Simulation summary

With PBEsol+DMFT at 600 K, we obtain for beta-MnO2 (double counting: following, kelvin: 600) a magnetic-ion contribution to the states at the poorer edge of that gap of 54 %.
Calculations on LuCoZnGa4 in Pmm2 with DFT-r2SCAN yield a theoretical density of 8.43 g/cm^3, a formation energy with respect to competing phases of 11 meV atom⁻¹, an atomization energy per atom of 3.52 eV per atom and a DOS(E_F) of 0.32 per eV per atom.
Calculations on SrFeO2F in Ima2, No. 46 with r2SCAN+U yield a maximum local magnetic moment of 3.79 Bohr magnetons, a spontaneous magnetization of 0.00 T and a magnetic energy difference ΔE = E_other − E_FM (lowest-energy other order) of -292 meV per magnetic atom.
With DFT-r2SCAN, we obtain for Cs2Ba(O2)2 in I-42d, No. 122 a magnetic moment per atom of 0.0 μ_B/atom.